Formula	Symmetry	Case	Theory	Volume [Å3/atom]
Cs2NaLaCl6	P4/mmm, No. 123	at a pressure of 8 GPa	LDA	26